First-principles data

Calculations on an O atom (of a hydroxyl; neighbours In at 2.13 Å (which has 6 O), In at 2.18 Å (6 O), In at 2.51 Å (5 O); H at 1.004 Å; 1.0 Å from the defect) at interstitial H (charge -1; as a hydroxyl; nearest metals In at 2.8 Å, In at 2.8 Å, In at 2.9 Å, In at 3.0 Å and In at 3.1 Å) in amorphous InGaZnO_x (In/Ga/Zn molar ratio 2/1/1) with r²SCAN (remark: such values missed their lab check; a learned potential made the glass; it may ionize in a larger cell; metals trap two of the electrons, and in HSE06 such forms are almost never as stable as charge +1; includes a lasting rearrangement of the glass) yield a ¹⁷O quadrupole coupling constant (C_Q) of -4.21 MHz and a quadrupolar asymmetry of 0.59. Calculations on an O atom (bonded to 2 In, 1 Ga and 1 Zn; 2.78 Å from the defect) at interstitial H (charge -1; as a hydroxyl; nearest metals Zn at 2.5 Å, In at 2.7 Å, In at 2.7 Å, In at 2.9 Å and Ga at 3.1 Å) in amorphous InGaZnO_x (In/Ga/Zn molar ratio 4/2/3) with LAK on r2SCAN geometries (remark: such values missed their lab check; a learned potential made the glass; it may ionize in a larger cell; metals trap two of the electrons, and in HSE06 such forms are almost never as stable as charge +1) yield a ¹⁷O quadrupole coupling constant (C_Q) of -2.96 MHz. With r²SCAN, we obtain for an O atom (bonded to 3 In and 1 Zn; 2.55 Å from the defect) at interstitial H (charge -1; as H on metal; nearest metals In at 1.9 Å, In at 1.9 Å, In at 2.4 Å, Zn at 2.7 Å and In at 3.0 Å) in amorphous InGaZnO_x (In/Ga/Zn molar ratio 10/1/1) (remark: such values missed their lab check; a learned potential made the glass; usually not the lowest form at this charge) a ¹⁷O quadrupole coupling constant (C_Q) of 2.15 MHz and a quadrupolar asymmetry of 0.64. With LAK on r2SCAN geometries, we obtain for an O atom (bonded to 4 In; 3.01 Å from the defect) at an O vacancy holding two H (charge +2; as one H on metal and a hydroxyl; the missing O was bonded to 4 In; nearest metals In at 2.1 Å, In at 2.5 Å, In at 2.8 Å, In at 2.9 Å and In at 3.5 Å) in amorphous-phase In2O3 (remark: such values missed their lab check; a learned potential made the glass) a ¹⁷O quadrupole coupling constant (C_Q) of 0.95 MHz.